When Al(CH3CH(CH2)CH3)3(ads) → Al(CH3CH(CH2)CH3)2(ads) + CH3CH(CH2)CH3(ads) on Al3Sc(111) (Al/Sc termination) precovered with 3.4 N(CH3)2 per nm² (supercell area of 2.03 nm²) is calculated with harmonic transition-state theory on optB88-vdW//rev-vdW-DF2 (remark: the same calculation in rev-vdW-DF2 missed its lab check on clean surfaces' barriers; the layer rearranges into a higher form than its reference, and a lower one may exist; the barrier may be far too high, as the top wasn't joined to the reactant; getting through the layer probably has a higher barrier; no saddle, as the path falls straight to the products; may be too fast, as any rise to the separated fragments isn't counted), the 200 °C forward rate constant, log10(k/s⁻¹) is 5.7, the 300 °C forward rate constant, log10(k/s⁻¹) is 6.4, the 400 °C forward rate constant, log10(k/s⁻¹) is 6.9 and the log10 of the reactive sticking probability at 300 °C, assuming no blocking by the layer is -5.9.

When the elementary step Mo(acac)3* → Mo(acac)2* + acac* on Mo(110) with 1.1 acac nm⁻² preadsorbed (1.75 nm² cell, acac: acetylacetonate) is calculated with harmonic transition-state theory on optB88-vdW//rev-vdW-DF2 (remark: the same calculation in rev-vdW-DF2 missed its lab check on clean surfaces' barriers; the layer rearranges into a higher form than its reference, and a lower one may exist; the barrier may be far too high, as the path may not begin at the reactant's lowest pose; close to its periodic image, so may depend on the cell's size; the search may have missed a lower arrangement of the layer; no saddle, and the path may rise further; may be too fast, as any rise to the separated fragments isn't counted), the 200 °C forward rate constant, log10(k/s⁻¹) is 6.8, the 300 °C forward rate constant, log10(k/s⁻¹) is 7.9 and the 400 °C forward rate constant, log10(k/s⁻¹) is 8.7.